Computed values

When a neutral missing rhodium atom (4-fold site) in YRh6Si4 (#187) (calculated in a cell of 33 atoms) is calculated with DFT-r2SCAN, the mean outward shift of the defect site's first shell of neighbours is 0.021 Å and the largest shift of a host atom is 0.110 Å.
When a neutral titanium-on-cobalt antisite defect in TiCrCo2 (#123) (calculated in a cell of 32 atoms) is calculated with DFT-r2SCAN (remark: doubtful), the mean outward shift of the defect site's first shell of neighbours is 0.071 Å and the largest shift of a host atom is 0.095 Å.
We ran DFT-r2SCAN on a neutral missing sulfur atom (3-fold site) in ZrSnS2Se2 (#9) (calculated in a cell of 24 atoms) and found that its mean outward shift of the defect site's first shell of neighbours is 0.161 Å and its largest shift of a host atom is 0.479 Å.
When a neutral missing tellurium atom (site 1 of 2) in Pb7Se4Te3 (#71) (calculated in a cell of 28 atoms) is calculated with DFT-r2SCAN, the mean outward shift of the defect site's first shell of neighbours is -0.166 Å and the largest shift of a host atom is 0.420 Å.